Q: What does DFT (r2SCAN) give for C1 Co2 Ni1 Sc1 (space group P4/mmm)?
A: The d ln M/d ln V is 1.01 and the hydrostatic bulk modulus is 188 GPa.

Task: estimate the DFT (r2SCAN) result for Ni8In2As (space group P4/mmm).
Answer: d ln M/d ln V 5.49 and hydrostatic bulk modulus 173 GPa

Q: What does r2SCAN+rVV10 give for Cr1 Se3 Sn1 (space group P21/m)?
A: The d ln M/d ln V is 0.34 and the hydrostatic bulk modulus is 34.0 GPa.

Q: What does DFT (r2SCAN) give for Er10Mn13C18 (space group I-43m) (remark: 4f moments left out)?
A: The d ln M/d ln V is 2.61 and the hydrostatic bulk modulus is 151 GPa.

Task: estimate the r2SCAN+U result for SrMn3(P2O7)2 (space group P21/c).
Answer: d ln M/d ln V 0.03 and hydrostatic bulk modulus 87.2 GPa

Task: estimate the DFT (r2SCAN) result for As1 Ir1 O6 Zn1 (space group P-31c).
Answer: d ln M/d ln V 0.31 and hydrostatic bulk modulus 147 GPa

Task: estimate the DFT (r2SCAN) result for BaCrNiAs2 (space group I-4m2).
Answer: d ln M/d ln V 1.04 and hydrostatic bulk modulus 64.6 GPa

Task: estimate the DFT (r2SCAN) result for Bi2 Co1 Sc6 (space group P-62m).
Answer: d ln M/d ln V 0.73 and hydrostatic bulk modulus 71.9 GPa

Q: What does DFT (r2SCAN) give for B3 Fe1 W3 (space group Cmcm)?
A: The d ln M/d ln V is 2.81 and the hydrostatic bulk modulus is 336 GPa.

Q: What does DFT (r2SCAN) give for ZrNi4As2 (space group P42/mnm)?
A: The d ln M/d ln V is 5.10 and the hydrostatic bulk modulus is 186 GPa.

Task: estimate the DFT (r2SCAN) result for Mo1 N2 Ti1 (space group P4/mmm).
Answer: d ln M/d ln V 5.42 and hydrostatic bulk modulus 290 GPa

Q: What does DFT (r2SCAN) give for Ta2Co2RuIrZn2 (space group P-4m2)?
A: The d ln M/d ln V is 2.16 and the hydrostatic bulk modulus is 223 GPa.